DFT results

According to N12, a (100)-oriented surface of LaZrTe3 (C2/m) (d_slab = 12.6 Å) has a density of states within about 0.2 eV of the Fermi level of 0.702 states/eV per atom.
According to DFT-LDA, the (110) surface of CaZnIn4 (Cmcm) (13.0 Å film) (remark: doubtful) has a density of states within about 0.2 eV of the Fermi level of 0.390 states/eV per atom.
According to rMS-RPBEl, Cu2InSn (Pmmn) has a density of states within about 0.2 eV of the Fermi level of 0.336 states/eV per atom.
According to HSE, the (010) surface of TiNb2Mo3 (Cmm2) (4.5 Å film) has a density of states within about 0.2 eV of the Fermi level of 0.770 states/eV per atom.
At the HSE level, WTiSi2C4 (P3m1) shows a density of states within about 0.2 eV of the Fermi level of 0.241 states/eV per atom.
At the r²SCAN level, a (11-20) film of PdAgSn2 (about 10 Å thick) shows a density of states within about 0.2 eV of the Fermi level of 0.410 states/eV per atom.
According to BEEF-vdW, the (100) surface of Mg7Sn (I4/mmm) (6.7 Å film) has a density of states within about 0.2 eV of the Fermi level of 0.536 states/eV per atom.
According to DFT-LDA, BaIrIn2 (R3m) has a density of states within about 0.2 eV of the Fermi level of 0.589 states/eV per atom and a mean Fermi velocity of 4.118 10⁵ m/s.